| Crystal | Space group | Method | Clamped-ion dielectric permittivity ε(∞) |
|---|---|---|---|
| LiBa4Ta3O12 | P63mc | PBE0 | 4.10 |